monoclinic Rb2CrS3 [C2/c, #15] by r²SCAN+rVV10 => ρ 3.27 g/cm^3, formation energy with respect to competing phases 34 meV/atom, atomisation energy per atom 3.61 eV/atom